Formula & Space group & Theory & Pressure derivative of the highest mode frequency [cm-1/GPa] & Grueneisen coefficient of the highest-lying vibrational mode & Smallest Gruneisen parameter of phonon modes at 50 cm-1 and above & K [GPa] \\
\hline
TlYSe$_2$ & R-3m, No. 166 & r2SCAN+rVV10 & 4.3 & 0.97 & 0.97 & 46 \\